Compound; Symmetry; Method; Result
Hf2CrB6; P6/mmm; r2SCAN; "ħω_p 3.28 eV; rms band velocity at the Fermi level 5.49 ×10⁵ m/s; product of resistivity and mean free path 26.6 ×10⁻¹⁶ Ω m²; minimum unscreened plasma frequency 3.22 eV; maximum plasma frequency 3.40 eV; ρλ along the most favorable axis 23.8 ×10⁻¹⁶ Ω m²"
Sm2ReC2; Pnma; r2SCAN; ρ × λ (worst axis) 37.6 ×10⁻¹⁶ Ω m²
AgSeCl5; C2/c; r2SCAN+rVV10; ΔHf -0.50 eV atom⁻¹
lanthanum zirconium rhodium antimonide (La2ZrRh4Sb3); P-4m2; r2SCAN; ρ × λ (worst axis) 57.2 ×10⁻¹⁶ Ω m²
intermetallic Y5HfRh6; Immm; r2SCAN; "C11 175 GPa; C12 108 GPa; C13 92.3 GPa; C22 160 GPa; C23 110 GPa; C33 167 GPa"
intermetallic NiPt6Al2; Fmmm; r2SCAN + SOC; "magnetocrystalline anisotropy K 0.44 MJ/m³; MAE 0.35 meV per magnetic atom"
NbOF3; P42/mnm; r2SCAN+rVV10; "electron DOS effective mass 2.6 m₀; conduction-band effective DOS at room temperature 1.1e+20 per cm³; energy difference between the first and second conduction bands 0.00 eV; hole effective mass 1.6 m₀; density of states effective mass of holes 15 m₀; valence-band effective DOS at room temperature 1.4e+21 per cm³"
ordered Ca3As1.5P0.5; P21/c; r2SCAN+rVV10; C46 -1.0 GPa
Ta5Ga2Ge; I4/mcm; r2SCAN; "number of electrons in occupied 5d states per Ta atom 4.0; Ta 5d-band center vs. EF (occupied states) -2.31 eV; number of electrons in occupied 4s states per Ga atom 1.1; Ga 4s-band center vs. EF (occupied states) -7.41 eV; number of electrons in occupied 4p states per Ga atom 2.5; Ga 4p-band center vs. EF (occupied states) -3.14 eV"
strontium aluminum ruthenium oxide (Sr6AlRu2O12); C2/m; r2SCAN; magnetic moment 0.00 μB/atom
thallium erbium cadmium chloride (TlErCdCl6); P-31c; r2SCAN+rVV10; ΔHf -1.94 eV atom⁻¹
barium bismuth nickel oxide (Ba4Bi3NiO12); Im-3m; HSE06; calculated electronic band gap 0.00 eV